First-principles data

Formula, Space group, Case, Functional, Remark, Result
NbTi2O5, "C2/m, monoclinic", -, r2SCAN, -, mean atomic volume 11 Å3/atom
GaZnAgSe3, "Cm, monoclinic", -, HSE06, -, calculated lowest direct bandgap 1.18 eV
PdSm2O4, "Cmce, orthorhombic", neutral oxygen vacancy (V(O)), r2SCAN, 4f moments left out, vacancy-induced change in total magnetic moment 0.00 Bohr magnetons
alpha-Li2O(111) surface, -, -, r2SCAN, -, NH3 adsorption energy (ΔE_ads) at a cationic metal or metalloid center -0.26 eV
NiTh2Si3, "Fmmm, orthorhombic", -, r2SCAN, -, mean energy for a set of vacant lattice sites 2.11 eV
Zr15CoO32, "P1, triclinic", -, r2SCAN, -, ΔHf -3.5 eV/atom
Ni13Ga9, C2/m, "(111) surface, no spin", r2SCAN, -, surface formation energy 1.9 J m-2
GaMgLiF6, "P42nm, tetragonal", "gap: HSE06, wavelength: 589, thickness: 500", "r²SCAN+rVV10 with independent particles and HSE06's gap, where absorption reaches 1 per μm", 0.36 eV above the gap, absorption onset (α = 1 μm⁻¹) 9.19 eV